{"compound": "Ba2CrWNi2As4", "space_group": "C222", "system": "periodic 2/2 multilayer", "method": "DFT-PBEsol", "mean separation ⟨d⟩ between tungsten and its 4 closest neighbors [angstrom]": 2.438}